First-principles data

crystal & system & functional & remark & result \\
\hline
gallium zinc oxide (amorphous, 2 Ga per 1 Zn) & O atom (neighbours Zn at 1.86 Å (which has 3 O), Ga at 1.90 Å (4 O), Ga at 1.90 Å (4 O); 3.92 Å from the defect) at an O vacancy (charge +2; the missing O was bonded to 2 Ga and 1 Zn; nearest metals Ga at 2.0 Å, Ga at 2.3 Å, Zn at 2.5 Å, Ga at 3.1 Å and Ga at 3.4 Å), spectral broadening 1 eV, measured ZnO peak used as the energy calibration standard & r²SCAN with a full core hole & not checked against measurements; a learned potential made the glass; includes a lasting rearrangement of the glass & peak cross-section of the O K-edge absorption (the only peak) 1.30 Mb \\
indium gallium oxide (amorphous, 1 In per 1 Ga) & O atom (neighbours In at 2.06 Å (which has 5 O), In at 2.06 Å (5 O), In at 2.11 Å (6 O); 2.77 Å from the defect) at an O vacancy (charge 0; the missing O was bonded to 3 In and 1 Ga; nearest metals Ga at 1.5 Å, In at 2.0 Å, In at 2.4 Å, In at 2.5 Å and Ga at 3.5 Å), spectral broadening 1 eV, measured ZnO peak used as the energy calibration standard & r²SCAN with a full core hole & not checked against measurements; a learned potential made the glass & peak cross-section of the O K-edge absorption (1st of 3 peaks) 1.15 Mb; peak cross-section of the O K-edge absorption (2nd of 3 peaks) 0.61 Mb; peak cross-section of the O K-edge absorption (3rd of 3 peaks) 0.57 Mb \\
amorphous InGaZnO4 of low density (5.53 g/cm³) & O atom (neighbours Ga at 1.80 Å (which has 4 O), Ga at 1.83 Å (4 O), In at 2.17 Å (6 O)), defect-free, quenched sample 7, 1 eV broadening, energy scale calibrated to ZnO's measured peak & r²SCAN with a full core hole & not checked against measurements; a learned potential made the glass & peak cross-section of the O K-edge absorption (1st of 3 peaks) 0.74 Mb; peak cross-section of the O K-edge absorption (2nd of 3 peaks) 1.28 Mb; peak cross-section of the O K-edge absorption (3rd of 3 peaks) 0.35 Mb \\
indium gallium oxide (amorphous, 1 In per 2 Ga) & O atom (neighbours Ga at 1.81 Å (which has 4 O), Ga at 1.89 Å (6 O), In at 2.03 Å (5 O); 2.52 Å from the defect) at an O vacancy (charge 0; the missing O was bonded to 2 In and 2 Ga; nearest metals Ga at 1.8 Å, In at 1.8 Å, Ga at 2.2 Å, In at 2.8 Å and Ga at 3.5 Å), spectral broadening 1 eV, measured ZnO peak used as the energy calibration standard & r²SCAN with a full core hole & not checked against measurements; a learned potential made the glass; includes a lasting rearrangement of the glass & peak cross-section of the O K-edge absorption (1st of 2 peaks) 0.85 Mb; peak cross-section of the O K-edge absorption (2nd of 2 peaks) 1.12 Mb \\
indium zinc oxide (amorphous, 5 In per 1 Zn) & O atom (of a hydroxyl; neighbours In at 2.27 Å (which has 5 O), In at 2.39 Å (6 O), In at 2.43 Å (6 O); H at 0.976 Å; 0.98 Å from the defect) at interstitial H (charge +1; as a hydroxyl; nearest metals In at 2.4 Å, In at 2.5 Å, In at 2.6 Å, In at 2.8 Å and In at 3.3 Å), spectral broadening 1 eV, measured ZnO peak used as the energy calibration standard & r²SCAN with half a core hole & not checked against measurements; a learned potential made the glass & peak cross-section of the O K-edge absorption (1st of 2 peaks) 0.77 Mb; peak cross-section of the O K-edge absorption (2nd of 2 peaks) 1.33 Mb \\
indium gallium oxide (amorphous, 2 In per 1 Ga) & O atom (neighbours Ga at 1.81 Å (which has 4 O), In at 2.05 Å (6 O), In at 2.08 Å (6 O); 3.52 Å from the defect) at an O vacancy (charge +2; the missing O was bonded to 2 In and 1 Ga; nearest metals Ga at 1.9 Å, In at 2.5 Å, In at 2.8 Å, In at 3.2 Å and In at 3.6 Å), spectral broadening 1 eV, measured ZnO peak used as the energy calibration standard & LAK with a full core hole on r²SCAN geometries & not checked against measurements; a learned potential made the glass; includes a lasting rearrangement of the glass & peak cross-section of the O K-edge absorption (1st of 2 peaks) 0.93 Mb; peak cross-section of the O K-edge absorption (2nd of 2 peaks) 0.84 Mb \\
gallium zinc oxide (amorphous, 5 Ga per 1 Zn) & O atom (neighbours Ga at 1.86 Å (which has 4 O), Ga at 1.91 Å (4 O), Ga at 2.06 Å (5 O); 1.6 Å from the defect) at an O vacancy (charge +2; the missing O was bonded to 2 Ga and 1 Zn; nearest metals Ga at 2.0 Å, Ga at 2.1 Å, Zn at 2.5 Å, Ga at 3.6 Å and Zn at 3.7 Å), spectral broadening 1 eV, measured ZnO peak used as the energy calibration standard & r²SCAN with a full core hole & not checked against measurements; a learned potential made the glass & peak cross-section of the O K-edge absorption (1st of 3 peaks) 1.46 Mb; peak cross-section of the O K-edge absorption (2nd of 3 peaks) 0.72 Mb; peak cross-section of the O K-edge absorption (3rd of 3 peaks) 0.50 Mb \\
amorphous oxide with a metal composition of In:Ga:Zn = 10:1:1 & O atom (neighbours Zn at 1.91 Å (which has 4 O), In at 2.11 Å (6 O), In at 2.14 Å (6 O)), non-defective cell, melt-quench realization 6, spectrum broadened by 1 eV, photon energies calibrated using the experimental ZnO peak & r²SCAN with a full core hole & not checked against measurements; a learned potential made the glass & peak cross-section of the O K-edge absorption (1st of 3 peaks) 0.90 Mb; peak cross-section of the O K-edge absorption (2nd of 3 peaks) 0.94 Mb; peak cross-section of the O K-edge absorption (3rd of 3 peaks) 0.36 Mb \\
amorphous oxide with a metal composition of In:Ga:Zn = 3:2:1 & O atom (neighbours In at 2.01 Å (which has 5 O), In at 2.11 Å (5 O), In at 2.19 Å (5 O); 2.63 Å from the defect) at an O vacancy (charge +2; the missing O was bonded to 3 In and 1 Ga; nearest metals In at 2.3 Å, In at 2.4 Å, Ga at 2.4 Å, In at 2.5 Å and Ga at 3.7 Å), spectral broadening 1 eV, measured ZnO peak used as the energy calibration standard & r²SCAN with half a core hole & not checked against measurements; a learned potential made the glass & peak cross-section of the O K-edge absorption (1st of 2 peaks) 0.98 Mb; peak cross-section of the O K-edge absorption (2nd of 2 peaks) 0.85 Mb \\
amorphous oxide with a metal composition of In:Ga:Zn = 3:1:2 & O atom (neighbours Ga at 1.87 Å (which has 4 O), Ga at 1.88 Å (4 O), Ga at 1.89 Å (4 O)), non-defective cell, melt-quench realization 7, spectrum broadened by 1 eV, photon energies calibrated using the experimental ZnO peak & r²SCAN with a full core hole & not checked against measurements; a learned potential made the glass & peak cross-section of the O K-edge absorption (1st of 4 peaks) 1.38 Mb; peak cross-section of the O K-edge absorption (2nd of 4 peaks) 0.72 Mb; peak cross-section of the O K-edge absorption (3rd of 4 peaks) 0.68 Mb; peak cross-section of the O K-edge absorption (4th of 4 peaks) 0.34 Mb \\
indium zinc oxide (amorphous, 2 In per 1 Zn) & O atom (neighbours Zn at 2.05 Å (which has 4 O), In at 2.14 Å (5 O), In at 2.23 Å (6 O), In at 2.25 Å (5 O)), non-defective cell, melt-quench realization 2, spectrum broadened by 1 eV, photon energies calibrated using the experimental ZnO peak & r²SCAN with half a core hole & not checked against measurements; a learned potential made the glass & peak cross-section of the O K-edge absorption (1st of 2 peaks) 1.18 Mb; peak cross-section of the O K-edge absorption (2nd of 2 peaks) 0.52 Mb \\
amorphous Ga$_{2}$O$_{3}$ & O atom (neighbours Ga at 1.84 Å (which has 4 O), Ga at 1.87 Å (5 O), Ga at 2.06 Å (5 O)), non-defective cell, melt-quench realization 7, spectrum broadened by 1 eV, photon energies calibrated using the experimental ZnO peak & LAK with a full core hole on r²SCAN geometries & not checked against measurements; a learned potential made the glass & peak cross-section of the O K-edge absorption (1st of 3 peaks) 0.80 Mb; peak cross-section of the O K-edge absorption (2nd of 3 peaks) 0.96 Mb; peak cross-section of the O K-edge absorption (3rd of 3 peaks) 0.96 Mb \\
amorphous oxide with a metal composition of In:Ga:Zn = 1:2:1 & O atom (neighbours Ga at 1.85 Å (which has 5 O), Ga at 1.87 Å (5 O), In at 2.11 Å (6 O)), non-defective cell, melt-quench realization 7, spectrum broadened by 1 eV, photon energies calibrated using the experimental ZnO peak & r²SCAN with half a core hole & not checked against measurements; a learned potential made the glass & peak cross-section of the O K-edge absorption (1st of 3 peaks) 0.83 Mb; peak cross-section of the O K-edge absorption (2nd of 3 peaks) 1.16 Mb; peak cross-section of the O K-edge absorption (3rd of 3 peaks) 0.90 Mb \\
amorphous In-Ga-Zn oxide (In:Ga:Zn = 2:1:3) & O atom (of a hydroxyl; neighbours Zn at 1.98 Å (which has 4 O), In at 2.17 Å (6 O), Zn at 2.19 Å (5 O); H at 1.013 Å; 1.01 Å from the defect) at interstitial H (charge +1; as a hydroxyl; nearest metals Zn at 2.4 Å, Zn at 2.5 Å, In at 2.5 Å, Ga at 2.7 Å and In at 2.7 Å), 1 eV broadening, energy scale calibrated to ZnO's measured peak & LAK with a full core hole on r²SCAN geometries & not checked against measurements; a learned potential made the glass; includes a lasting rearrangement of the glass & peak cross-section of the O K-edge absorption (1st of 3 peaks) 0.78 Mb; peak cross-section of the O K-edge absorption (2nd of 3 peaks) 0.93 Mb; peak cross-section of the O K-edge absorption (3rd of 3 peaks) 1.13 Mb \\
amorphous In-Ga-Zn oxide (In:Ga:Zn = 5:1:6) & O atom (neighbours Zn at 2.03 Å (which has 5 O), In at 2.15 Å (5 O), In at 2.16 Å (6 O), In at 2.21 Å (5 O)), defect-free, quenched sample 5, 1 eV broadening, energy scale calibrated to ZnO's measured peak & LAK with a full core hole on r²SCAN geometries & not checked against measurements; a learned potential made the glass & peak cross-section of the O K-edge absorption (1st of 4 peaks) 0.85 Mb; peak cross-section of the O K-edge absorption (2nd of 4 peaks) 0.81 Mb; peak cross-section of the O K-edge absorption (3rd of 4 peaks) 0.65 Mb; peak cross-section of the O K-edge absorption (4th of 4 peaks) 0.36 Mb \\
indium gallium oxide (amorphous, 1 In per 5 Ga) & O atom (neighbours Ga at 1.86 Å (which has 4 O), Ga at 1.91 Å (4 O), Ga at 2.03 Å (4 O); 1.69 Å from the defect) at an O vacancy (charge +2; the missing O was bonded to 3 Ga; nearest metals Ga at 2.2 Å, Ga at 2.3 Å, Ga at 2.3 Å, Ga at 3.4 Å and In at 3.4 Å), spectral broadening 1 eV, measured ZnO peak used as the energy calibration standard & r²SCAN with a full core hole & not checked against measurements; a learned potential made the glass & peak cross-section of the O K-edge absorption (1st of 2 peaks) 1.41 Mb; peak cross-section of the O K-edge absorption (2nd of 2 peaks) 0.45 Mb \\